Computed values

molybdenum aluminum selenide Mo4AlSe8 in F-43m, relaxed from the Imm2 structure by SCAN (remark: doubtful: the cell's symmetry or starting geometry may have kept it from a lower structure) => DOS near EF (about ±0.4 eV) 0.355 states/eV per atom, spin polarization around the Fermi energy -43.79 %, maximum local spin moment 0.237 μ_B, ΔE relative to F-43m 0.00 meV atom⁻¹
titanium tantalum oxide Ti3TaO8 in Immm by GGA-PBEsol (remark: doubtful) => DOS near EF (about ±0.4 eV) 0.363 states/eV per atom, spin polarization around the Fermi energy 23.23 %
NbGeO4 in P2/c by GGA-PBE => DOS near EF (about ±0.4 eV) 0.275 states/eV per atom
Ti4PtNi3Si4 in Pm, -1.2% biaxial strain in the (001) plane by GGA-PBEsol (remark: doubtful: the average over energy may be far from the value at the Fermi level itself, and can even change the other way) => DOS near EF (about ±0.4 eV) 0.492 states/eV per atom
rhombohedral Sb by PBE+D3 (remark: doubtful) => DOS near EF (about ±0.4 eV) 0.161 states/eV per atom
intermetallic FeRu in Pm-3m, +2% equibiaxial strain in (001) by GGA-PBE => DOS near EF (about ±0.4 eV) 0.949 states/eV per atom, maximum local spin moment 2.494 μ_B
ordered Ge0.875Si0.125C in P3m1, +0.8% equibiaxial strain in (0001) by rev-vdW-DF2 => DOS near EF (about ±0.4 eV) 0.173 states/eV per atom, elastic strain energy 1.588 meV atom⁻¹, mean in-plane stress (negative in compression) 2.500 GPa
hafnium titanium nitride Hf2TiN3 in P2/m by PW91 => DOS near EF (about ±0.4 eV) 0.368 states/eV per atom
iron nickel oxide FeNiO2 in C2/m, +2% biaxial (100) strain at constant perpendicular cell length by revPBE (remark: doubtful) => DOS near EF (about ±0.4 eV) 0.807 states/eV per atom
ordered CuS0.5Se0.5 in P3m1 by GGA-PBEsol => DOS near EF (about ±0.4 eV) 0.325 states/eV per atom
tungsten chromium oxide W2CrO9 in P4/mmm, in the W2MoO9 lattice by r²SCAN => DOS near EF (about ±0.4 eV) 0.410 states/eV per atom, maximum local spin moment 1.656 μ_B
niobium molybdenum tungsten selenide NbMo2WSe8 in Pmm2, -0.75% equibiaxial strain in (010) by GFN1-xTB (tight binding) => DOS near EF (about ±0.4 eV) 0.393 states/eV per atom, elastic strain energy 0.968 meV atom⁻¹, mean in-plane stress (negative in compression) -1.197 GPa
tantalum niobium nitride Ta5NbN6 in Cm by r²SCAN => DOS near EF (about ±0.4 eV) 0.101 states/eV per atom
intermetallic Pd2CuIn in P3m1, in the Ag2CuIn lattice by PW91 (remark: doubtful) => DOS near EF (about ±0.4 eV) 0.749 states/eV per atom
hafnium tungsten molybdenum silicide Hf2WMoSi8 in Cmm2 by GGA-PBEsol => DOS near EF (about ±0.4 eV) 0.374 states/eV per atom
tantalum niobium tungsten oxide TaNb2WO8 in P-1, ε_[010] = -3%, uniaxial by GGA-PBEsol => DOS near EF (about ±0.4 eV) 0.407 states/eV per atom, elastic strain energy 10.29 meV atom⁻¹, uniaxial stress (tension positive) -10.21 GPa
niobium tungsten molybdenum selenide NbW2MoSe8 in Imm2, +1.5% equibiaxial strain in (010) by PBE+D3(BJ) (remark: doubtful) => DOS near EF (about ±0.4 eV) 0.273 states/eV per atom
Ruddlesden-Popper Sr3Mo2O7 in I4/mmm by revPBE => DOS near EF (about ±0.4 eV) 0.385 states/eV per atom
intermetallic CaPt2Al9 in P6/mmm by RPBE => DOS near EF (about ±0.4 eV) 0.335 states/eV per atom
ordered TiS1.25Se0.75 in P3m1, P3m1-type order, 25% pairs of dissimilar atoms by DFT-LDA => DOS near EF (about ±0.4 eV) 0.458 states/eV per atom
Hf3ReS4Se4 in P3m1, under 4 GPa pressure by PBE+D3(BJ) => DOS near EF (about ±0.4 eV) 0.341 states/eV per atom, maximum local spin moment 0.000 μ_B
iridium platinum nickel silicide IrPtNi6Si8 in Pm, -2.4% equibiaxial strain in (001) by optB88-vdW => DOS near EF (about ±0.4 eV) 0.288 states/eV per atom
Re2Mo2SeTe7 in Pm by r2SCAN+SOC => DOS near EF (about ±0.4 eV) 0.417 states/eV per atom
PdPt3Ni4Si8 in Pm by DFT-LDA => DOS near EF (about ±0.4 eV) 0.282 states/eV per atom
chromium nitride CrN in I4/mmm by GGA-PBEsol (remark: doubtful) => DOS near EF (about ±0.4 eV) 0.637 states/eV per atom
intermetallic CuAl5 in P-3m1, [0001] axis strained by -4.5%, remaining dimensions unchanged by DFT-LDA => DOS near EF (about ±0.4 eV) 0.343 states/eV per atom
intermetallic MoFe2Al in I4/mmm, +2.25% biaxial (001) strain at constant perpendicular cell length by DFT-LDA => DOS near EF (about ±0.4 eV) 0.791 states/eV per atom, maximum local spin moment 0.948 μ_B
ordered W0.375Mo0.625N in P-3m1 by PW91 => DOS near EF (about ±0.4 eV) 0.394 states/eV per atom
intermetallic MnFe2Pd4Ni5 in Pmm2, -1% equibiaxial strain in (001) by GGA-PBEsol => DOS near EF (about ±0.4 eV) 0.831 states/eV per atom, spin polarization around the Fermi energy -40.55 %, maximum local spin moment 3.415 μ_B, elastic strain energy 2.023 meV atom⁻¹, mean in-plane stress (negative in compression) -2.726 GPa
intermetallic Pt3NiCu8 in Pmmm, [100] axis strained by +1.5%, remaining dimensions unchanged by r2SCAN+rVV10 => DOS near EF (about ±0.4 eV) 0.555 states/eV per atom
tungsten molybdenum nitride WMo5N6 in C2/m, ε_[001] = +3%, uniaxial by GGA-PBEsol => DOS near EF (about ±0.4 eV) 0.495 states/eV per atom, elastic strain energy 18.48 meV atom⁻¹, uniaxial stress (tension positive) 20.13 GPa
cobalt platinum nickel silicide CoPtNi2Si4 in P2_1/m, +1.6% equibiaxial strain in (001) by LDA (VWN) => DOS near EF (about ±0.4 eV) 0.311 states/eV per atom